Calculated properties

Task: estimate the r²SCAN+rVV10 result for FrFeS2 in C2/c.
Answer: sizes of spin moments (with spin-orbit coupling, Fe) 3.28 μB

Q: What does DFT-HSE06 give for C16H8O3 in P-1?
A: The theoretical least direct gap is 2.76 eV and the theoretical band gap with spin-orbit coupling is 2.75 eV.

Q: What does r²SCAN+U give for BaMnV2O8 in P-3?
A: The bulk modulus is 40 GPa.

Q: What does r²SCAN+U give for BiMn2O6 in P-31m?
A: The bulk modulus is 176 GPa.

Task: estimate the r²SCAN+rVV10 result for α-Tl2TeO3 in Pban.
Answer: mean electron mass 0.65 electron masses

Task: estimate the DFT-r2SCAN result for Yb5Fe4Al17Si6 in P4/mmm.
Answer: log moment slope with log volume 19.3 and hydrostatic bulk modulus 91.1 GPa

Q: What does DFT-r2SCAN give for ordered Mg0.25Zn1.75Ga3 in R-3?
A: The energy of formation is 0.1 eV per atom.

Q: What does r²SCAN+rVV10 give for C24H32N10NiO10 in P-1?
A: The mean Bader charge (Ni) is 1.30 e, the mean Bader charge (C) is 0.56 e, the mean Bader charge (O) is -1.27 e, the mean Bader charge (N) is -1.32 e and the mean Bader charge (H) is 0.35 e.

Task: estimate the DFT-r2SCAN result for DyPtGe in Pnma.
Answer: reflectance (450 nm) 38 %, reflectance (550 nm) 44 %, reflectance (633 nm) 44 % and reflectance (650 nm) 44 %

Q: What does DFT-r2SCAN give for TiAgAuIn in I-4m2?
A: The energy of formation is -0.2 eV per atom.

Q: What does DFT-r2SCAN give for Sc6NiBi2 in P-62m?
A: The elastic constant (C11) is 129 GPa, the elastic constant (C12) is 47.4 GPa, the elastic constant (C13) is 50.2 GPa, the elastic constant (C33) is 102 GPa and the elastic constant (C44) is 50.6 GPa.

Q: What does DFT-r2SCAN give for YZnSi in P63/mmc?
A: The electrons per atom (filled shells, Y 4d) is 2.3, the band centre from the Fermi level (filled shells, Y 4d) is -2.34 eV, the electrons per atom (filled shells, Zn 3d) is 9.9, the band centre from the Fermi level (filled shells, Zn 3d) is -7.82 eV, the electrons per atom (filled shells, Si 3p) is 3.6 and the band centre from the Fermi level (filled shells, Si 3p) is -2.82 eV.

Task: estimate the DFT-r2SCAN result for ScVP in Pnma.
Answer: quadrupole coupling size (V) 3.05 MHz, highest NQR line (V) 0.637 MHz, field gradient Vzz (P) -0.85 ×10²¹ V/m² and field gradient's asymmetry (P) 0.65

Task: estimate the DFT-r2SCAN result for Hf6PdIn2 in P-62m.
Answer: mean Bader basin volume (Hf) 18.9 Å³, mean Bader basin volume (Pd) 24.8 Å³ and mean Bader basin volume (In) 26.9 Å³

Q: What does r²SCAN+rVV10 give for MgIn2Se4 in P-1?
A: The electron mass within layers is 0.16 m_e, the electron density of states mass is 0.16 m_e, the effective density of conduction states at 300 K is 1.6e+18 per cm³, the distance to the next conduction band is 0.74 eV, the hole mass is 1.3 m_e and the hole mass within layers is 0.87 m_e.

Q: What does DFT-r2SCAN give for Y4AsPS2 in P2/m?
A: The mean Bader basin volume (Y) is 15.3 Å³, the mean Bader basin volume (As) is 31.8 Å³, the mean Bader basin volume (P) is 30.3 Å³ and the mean Bader basin volume (S) is 28.4 Å³.